Calculated properties

Q: What does PBEsol ΔSCF on r²SCAN+rVV10 geometries give for a surface N atom (bonded to 3 Ti, and to C of the adsorbate; 0.2 Å above the adsorbate-free surface's top heavy atom) beside intact adsorbed CO on TiN(111) slab capped by a complete layer of NH in place of the next N plane (adsorption density 1.08 nm⁻²) (remark: its lab check passed, but had no case like this; an idealized termination; a bond of the surface opens)?
A: The N 1s core-level binding energy relative to E_F (calibrated against one experimental peak) is 399.29 eV and the N 1s relative binding energy (substrate line set to zero) is 1.86 eV.